Simulation summary

At the mBEEF level, Sc2Co3Ir3B4 (P6/mmm) (+3.38% shear strain between [1-100] and [0001]) shows a net magnetic moment μ of 0.13 μB per atom.
According to PBEsol+SOC, full-Heusler Co₂GaZr (+2% biaxial strain in (001), no Poisson relaxation) has a net magnetic moment μ of 0.25 μB per atom.